First-principles data

orthorhombic KCNSe (Pbcm), (010)-oriented surface, 13.4 Å film by DFT-PBEsol -> ionisation energy 5.59 eV
RbKCdO2 (I4mm), (110) surface, 11.3 Å film by WC -> ionisation energy 3.64 eV
Sr2CN2F2 (P-3m1), (11-20) surface, 8.0 Å film by r²SCAN+D4 -> ionisation energy 4.19 eV
In3NP2 (Cmc21), (110) surface, 3.8 Å film by DFT-HSE06 -> ionisation energy 6.04 eV
stannite Cu2HgSiTe4 (I-42m), (100) surface, 9.1 Å film by DFT-r2SCAN -> ionisation energy 4.97 eV
monoclinic ordered Sr0.5Ca0.5O2 (C2/m), (010)-oriented surface, 7.1 Å film by DFT-PBEsol -> ionisation energy 3.53 eV
trigonal Ca2CdI6 (P-31m), nanosheet, 2 layers by HSE06+D3 -> ionisation energy 7.36 eV
monoclinic PtNiSb4 (P2/m), (110)-oriented surface, 6.3 Å film by DFT-r2SCAN -> ionisation energy 4.70 eV